NbTaHfSr₃O₉ (Amm2) by DFT-r2SCAN → formation energy per atom -3.33 eV per atom